First-principles data

amorphous In-Ga-Zn oxide (In:Ga:Zn = 1:1:4), metal with the most spin at an O vacancy (charge +1) by HSE06 on r2SCAN geometries (remark: not checked against measurements; a learned potential made the glass; the isotropic part lacks core polarization; such forms are almost never the stable ones; most sites may ionize in a larger cell) => isotropic ⁶⁷Zn hyperfine coupling (mean over 9 sites where that is Zn) 303 MHz, isotropic ⁶⁷Zn hyperfine coupling (lowest of 9 sites where that is Zn) 231 MHz, isotropic ⁶⁷Zn hyperfine coupling (highest of 9 sites where that is Zn) 426 MHz, scatter (1σ) of the isotropic ⁶⁷Zn hyperfine coupling (over 9 sites where that is Zn) 71 MHz
the aqueous equilibrium [Ru(H2O)6]²⁺ + NH2OH ⇌ [Ru(NH2OH)(H2O)5]²⁺ + H2O, ligand, in any protonation state: hydroxylamine by DLPNO-CCSD(T)/CBS//B3LYP-D4 plus ωB97M-V/SMD solvation with no outer waters (remark: the same calculation in ωB97M-V/SMD missed its lab check; the method's mean absolute error on like measurements is 9.5 log units) => decadic logarithm of the complexation constant at 25 °C 10.0
unsaturated As bond with As, Ga and In back-bonds, one each, near the interface of Al₂O₃ on As-terminated In₀.₅Ga₀.₅As(001), 1.4 Å into the In0.5Ga0.5As from interface 2, the lower As-terminated (001) face of In0.5Ga0.5As against Al2O3, total charge 0, reaction: As• + NH3 → As-NH2 + H by RPBE (remark: one path at one site in one model; the bonds that change differ from those named; the released atom ends up bonded, not free; the products have a lower arrangement; not checked against measurements) => activation energy of the reverse reaction 0.48 eV, E_FS − E_IS 0.40 eV
the gas-phase dissociative electron attachment e⁻ + FeCl3 → FeCl2⁻ + Cl by PBE0-D3(BJ)//ωB97X-D3(BJ) (remark: not checked against measurements) => reaction threshold energy from thermochemistry at 0 K 0.48 eV
cubic diamond (carbon), substitutional platinum dopant, charge -1, 3 unpaired electrons, no free-carrier scattering, 1e20 defects/cm³ by HSE06 (partly with r2SCAN force constants) + T-matrix and Boltzmann transport (remark: the same calculation in r2SCAN missed its lab check on dopants that give free carriers; leaves out scattering by the defect's spin or reorientation; from a small supercell, whose images affect the defect strongly) => κ_lat at 300 K with boundary scattering (L = 20 nm) 63.5 W/mK, κ_lat at 300 K with boundary scattering (L = 100 nm) 174 W/mK, κ_lat at 300 K with boundary scattering (L = 1000 nm) 330 W/mK
splitting of cyclo[CH(SiI₂)CHCHCHCH]* into cyclopentadienyl* and SiI₂* on CsCl-type RuSi(110) with mixed Ru/Si termination by harmonic transition-state theory on optB88-vdW//rev-vdW-DF2 (remark: the same calculation in rev-vdW-DF2 missed its lab check on barriers) => log10(k_1/s⁻¹), forward step, T = 200 °C 5.7, log10(k_1/s⁻¹), forward step, T = 300 °C 7.2, log10(k_1/s⁻¹), forward step, T = 400 °C 8.2, base-10 logarithm of the per-site reverse rate constant in s⁻¹ at 300 °C and unit coverages 10.6
tetragonal (P42/nmc) Hf0.5Zr0.5O2 with Ca on 6.25% of the cation sites and compensating vacancies on 3.12% of the O sites, clamped to the polar phase's (001) plane at +2% biaxial strain, in its own lowest orientation, one quasi-random Hf15Zr15Ca2O62 cell by HSE06 on r2SCAN+rVV10 geometries (remark: not checked against measurements; the tetragonal cell is distorted, and is tetragonal only on average) => calculated band-gap energy (counting any defect levels) 5.61 eV
surface reaction SiCl₂N(CH₃)₂* → N(CH₃)₂* + SiCl₂* on the Si termination of TiSi(210) indexed with b < c < a by RPBE//rev-vdW-DF2 => E_a from the adsorbed reactant 0.60 eV
wurtzite AlN (P63mc), Au on Al's site, charge -2, no free-carrier scattering, 1e20 defects/cm³, averaged over directions by PBEsol (partly with r2SCAN force constants) + T-matrix and Boltzmann transport (remark: the same calculation in r2SCAN missed its lab check on dopants that give free carriers; the defect's scattering is probably a little low; may not be converged in the phonon mesh; from a small supercell, whose images affect the defect strongly; rough, as an atom is too loosely held to be harmonic) => κ_lat at 300 K with boundary scattering (L = 20 nm) 25.9 W/mK, κ_lat at 300 K with boundary scattering (L = 100 nm) 52.0 W/mK, κ_lat at 300 K with boundary scattering (L = 1000 nm) 83.1 W/mK
single Mo adatom on one layer of pseudomorphic Ru on Rh(111) by DFT (PBEsol) (remark: the same calculation in r2SCAN+rVV10 missed its lab check on metal adatoms; the added element's arrangement is assumed) => E_ad, free-atom reference (negative for exothermic adsorption) -6.499 eV
α-cristobalite SiO₂(101) slab terminated by 4.9 single Si–OH groups per nm² of surface, etch step (*O)SiF3 + CH3F(g) → *OCH3 + SiF4(g) (CH3F breaking the last Si-O back bond; once the site has reacted with 2 HF), 1.63 nm² cell by RPBE//r2SCAN+rVV10 (remark: r2SCAN+rVV10 missed its lab check on barriers; a higher saddle may lie on the way; the saddle covers only a later part of the step) => forward barrier from the adsorbed state 3.44 eV, ΔE‡ measured from the separated reactants 3.44 eV
single Pd-for-Si substitution 4.9 Å under the mixed Ni–Si termination of NiSi(111), axes b < a < c by BEEF-vdW on rescaled rev-vdW-DF2 geometries (remark: the same calculation in rev-vdW-DF2 missed its lab check on pure metals) => substitutional energy of Pd at the Si site (μ_Pd and μ_Si from the pure solids) 1.19 eV
organosilicate glass (SiCOH) with two methyl groups to three Si (modelled as Si27C18O45H54), reaction Si-CH3 + H2 → Si-H + CH4 of one molecule with one Si-CH3 bond, at one 1.84 Å bond picked for a low transition state, with the attacked Si bonded to 3 O and 1 C, and the leaving C to 3 H and 1 Si at angles of 110°, 111° and 112° to the bond by r2SCAN+rVV10 (remark: barely checked against measurements; the glass is a bond-switching model; other bonds change too; probably about 0.2 eV too low, to judge by coupled cluster on molecules) => E_TS (vs. free gas + empty glass) 2.89 eV, activation energy relative to the molecule's lowest-energy state next to the bond 3.00 eV
otherwise H-passivated Si(001)-2×1 surface with rebonded SB steps, reaction PH3(g) → PH2* + H* (dissociative adsorption) at the two atoms of the upper terrace's last dimer (bare Si and bare Si), 4.73 nm² cell by transition-state theory on HSE06-D3(BJ)//r2SCAN+rVV10 with a CCSD(T) cluster correction (remark: r2SCAN+rVV10 missed its lab check on barriers) => decadic logarithm of the rate per available site in 1/s, from the gas phase over the barrier, at 1 Torr and 400 °C 2.5, decadic logarithm of the rate per available site in 1/s, from the gas phase over the barrier, at 1 Torr and 600 °C 2.5, decadic logarithm of the rate per available site in 1/s, from the gas phase over the barrier, at 1 Torr and 800 °C 2.5, decadic logarithm of the rate per available site in 1/s, from the gas phase over the barrier, at 1 Torr and 1000 °C 2.6, lg(k/s⁻¹), adsorbed state → TS, at 400 °C 7.8, lg(k/s⁻¹), adsorbed state → TS, at 600 °C 8.9
the intermediate in the aqueous cleavage of the Ga-As bond of Ga(OH)2(H2O)-AsH2 (a cluster model of GaAs) by water, 3 further explicit waters, in pure water, hydrolysis; at this point: with the bond whole and no new group other than water on the metal by ωB97M-V/SMD//B3LYP-D4 => Wiberg index of the scissile Ga–As bond to the leaving group 0.67, intrinsic atomic orbital (IAO) charge on the Ga center 1.20 e, IAO charge on the leaving As 0.39 e
amorphous In-Ga-Zn-O (In:Ga:Zn = 4:2:3), O atom (neighbours Ga at 1.91 Å (which has 4 O), Zn at 2.03 Å (4 O), In at 2.11 Å (4 O), In at 2.22 Å (5 O); 2.43 Å from the defect) at an O vacancy (charge +2; the missing O was bonded to 2 In, 1 Ga and 1 Zn; nearest metals In at 2.0 Å, Zn at 2.3 Å, Ga at 2.3 Å, In at 2.7 Å and In at 3.4 Å) by DFT (r2SCAN) (remark: such values missed their lab check; a learned potential made the glass; the structure isn't a minimum in HSE06; the sign means little, as η is near 1) => NQCC C_Q for ¹⁷O -1.45 MHz, EFG asymmetry parameter η 0.96
TiN(100) (clean surface), reaction [C2H3O2]* + MoF6 → F* + [C2H3O2]MoF5* at a full inhibitor layer of acetic acid (bound by AcOH → C2H3O2* + ½ H2; 5.6 per nm²), less one molecule per cell,, 1.78 nm² cell by r2SCAN+rVV10 => Bader net atomic charge of the reacting Ti at the saddle point 2.08 e, Bader net atomic charge of the reacting O at the saddle point -1.26 e, Bader net atomic charge of the reacting Mo at the saddle point 2.73 e, Bader net atomic charge of the reacting F at the saddle point -0.64 e
ZrCp(NMe2)3 adsorbed on bare Cu(111), coverage 0.67 per nm², intact by r2SCAN+rVV10 => shortest bond from adsorbate N to surface Cu 2.18 angstrom, largest-magnitude change in Zr-N bond length on adsorption (signed) 0.092 angstrom, largest-magnitude change in Zr-C bond length on adsorption (signed) 0.048 angstrom, largest-magnitude change in C-N bond length on adsorption (signed) 0.021 angstrom
formation of Al(SiF₂CH₃)(CH₃)₂ from Al(CH₃)₃ and SiF₂ via gas-phase insertion by ωB97X-D3(BJ) => ΔS_rxn at 298 K and 1 bar -142.7 J/(mol K), ZPE contribution to the enthalpy of reaction 9.8 kJ mol⁻¹
CHCHC(a) → CCHC(a) + H(a) on the Ru(0001) facet by harmonic transition-state theory on r2SCAN+rVV10//rev-vdW-DF2 (remark: the same calculation in rev-vdW-DF2 missed its lab check on barriers) => log10(k_1/s⁻¹), forward step, T = 200 °C 7.5, log10(k_1/s⁻¹), forward step, T = 300 °C 8.5, log10(k_1/s⁻¹), forward step, T = 400 °C 9.2, base-10 logarithm of the per-site reverse rate constant in s⁻¹ at 300 °C and unit coverages 8.0
180° domain wall on the (010) plane of Pca2_1 HfO₂, with the tetragonal pattern kept and the polar layers in register, at -2% biaxial strain across the polar axis by HSE06 on r2SCAN+rVV10 geometries (remark: not checked against measurements) => DW energy 451.9 mJ/m², energy barrier for collective wall migration by one step (O remains in its cation tetrahedron) 40.3 mJ/m²
gaseous Rh(allyl)(CO)3 by ωB97M-V//PBE0-D3(BJ) => multiplicity of the most stable spin state 1
the gas-phase ion-pair formation e⁻ + YBr3 → YBr2⁺ + Br⁻ + e⁻ by ωB97M-V//ωB97X-D3(BJ) (remark: not checked against measurements) => reaction threshold energy from thermochemistry at 0 K 7.92 eV
amorphous In-Ga oxide (In:Ga = 1:1), In atom (neighbours O at 2.10, 2.12, 2.23, 2.23, 2.24, 2.40 and 2.60 Å; nearest metal Ga at 3.00 Å; 4.77 Å from the defect) at an O vacancy (charge +1; the missing O was bonded to 3 In and 1 Ga; nearest metals Ga at 2.1 Å, In at 2.1 Å, In at 2.3 Å, In at 2.5 Å and Ga at 3.3 Å) by LAK on r2SCAN geometries (remark: a learned potential made the glass; this form is never the stable one in HSE06) => N_s↑ − N_s↓ in the atom's PAW sphere 0.004 electrons, spin-up minus spin-down p occupancy of the atom's PAW sphere 0.002 electrons, on-site d spin population (PAW sphere) 0.000 electrons
Cl on O's site in a stack of amorphous HfO2 between Ru(0001) electrodes, 1.9 Å from the electrode's outer plane at interface 1, at a site bonded to 3 Hf + 1 Ru, 10.5×10¹³ per cm² by hybrid DFT (HSE06) (remark: one site in one model; includes another atom's leaving its site; includes a wider rearrangement of the stack; run without spin; not checked against measurements) => ΔE_f at the gate-electrode Fermi level, Cl₂ and O₂ molecules as references 2.52 eV
TiSi2 (Fddd), randomly placed C atoms on Si sites, 2.9 per 100 lattice sites, or 4% of the Si sites by r2SCAN on PBEsol geometries => estimated relative weight of Ti states in the Fermi-level PDOS 82 %, estimated relative weight of Si states in the Fermi-level PDOS 17 %, estimated relative weight of C states in the Fermi-level PDOS 1 %
the reaction SiC* → C* + Si* on Al/Rh-terminated RhAl(110) by harmonic transition-state theory on rev-vdW-DF2 (remark: this method missed its lab check on barriers; the saddle has no imaginary mode on a rigid slab) => log10(k_1/s⁻¹), forward step, T = 200 °C 4.8, log10(k_1/s⁻¹), forward step, T = 300 °C 6.2, log10(k_1/s⁻¹), forward step, T = 400 °C 7.2, base-10 logarithm of the per-site reverse rate constant in s⁻¹ at 300 °C and unit coverages 9.1
single Hf atom on freestanding pristine monolayer 1H-MoTe₂, at the transition state for passing through by r2SCAN+rVV10 (remark: the top is a crossing of two electronic states) => absolute out-of-plane displacement from the sheet mid-plane 3.06 angstrom, QTAIM charge of Hf 1.12 e, nearest-neighbour Hf–Te distance 2.67 angstrom, nearest-neighbour Hf–Mo distance 2.99 angstrom, structural deformation energy of the sheet 0.86 eV
an extra Bi atom in organosilicate glass (SiCOH) with one methyl group to each Si, mean over cells' lowest sites by DFT (r2SCAN) (remark: not checked against measurements; the glass is a bond-switching model) => (+2/+1) thermodynamic transition level above the valence band edge 0.51 eV, (+1/0) thermodynamic transition level above the valence band edge 2.24 eV, (0/-1) thermodynamic transition level above the valence band edge 4.59 eV
InGaZnO₄ (amorphous, low density, 5.24 g/cm³), Zn atom (bonded to 4 O; 3.94 Å from the defect) at an O vacancy holding one H (charge -1; as H on metal; the missing O was bonded to 1 In, 2 Ga and 1 Zn; nearest metals Zn at 1.6 Å, In at 2.0 Å, Ga at 2.3 Å, In at 3.2 Å and Ga at 3.4 Å) by LAK on r2SCAN geometries (remark: such values missed their lab check; a learned potential made the glass; it may ionize in a larger cell; metals trap two of the electrons, and in HSE06 such forms are almost never as stable as charge +1) => QCC C_Q for Zn-67 23.3 MHz
gas-phase dissociation NsBu2 → CH3CH2CH(CH3)NC(CH3)CH2CH3 + H, parent molecule: di-sec-butylaminyl radical by B2GP-PLYP-D3(BJ)//ωB97X-D3(BJ) (remark: not checked against measurements) => bond dissociation energy D_0 1.14 eV
amorphous In-Ga-Zn-O (In:Ga:Zn = 2:1:3), Zn atom (neighbours O at 1.89, 1.89 and 1.94 Å; nearest metal Zn at 2.94 Å; 2.18 Å from the defect) at an O vacancy (charge +1; the missing O was bonded to 1 In, 1 Ga and 1 Zn; nearest metals Ga at 2.0 Å, Zn at 2.2 Å, In at 2.3 Å, In at 2.9 Å and Zn at 3.2 Å) by HSE06 on r2SCAN geometries (remark: not checked against measurements; a learned potential made the glass; the isotropic part lacks core polarization; this form is never the stable one in HSE06) => a_iso(⁶⁷Zn) 16.7 MHz, smallest-magnitude principal value of the ⁶⁷Zn hyperfine tensor 13.1 MHz, intermediate-magnitude ⁶⁷Zn A-tensor principal component 14.3 MHz, ⁶⁷Zn hyperfine tensor eigenvalue of greatest magnitude 22.9 MHz